When monoclinic AlGaIn4P6 (space group Pm) is calculated with optB88-vdW (remark: doubtful: it includes the strain energy of another functional's geometry), the mixing enthalpy with respect to Pm Ga5AlP6 and Pm In5AlP6 is 10.15 meV/atom.